Q: What does RPBE at r2SCAN's lattice give for Hf on Zr's site next to interstitial O in monoclinic ZrO2 (P21/c) (charge +2, C1 symmetry)?
A: The mean O–O distance (defect O to 2 neighbours) is 1.500 Å.

Q: What does r²SCAN give for a nearest-neighbor Oᵢ–Oᵢ pair in m-hafnia (charge state +2, C1 symmetry)?
A: The mean distance from O to 2 O neighbours (for the defect's O with the shorter distance to its nearest O, 96-site cell, one k-point) is 1.482 Å, the bond length O-O (the 2nd shortest at the defect, 96-site cell, one k-point) is 1.488 Å and the net spin magnetic moment is 0 Bohr magnetons.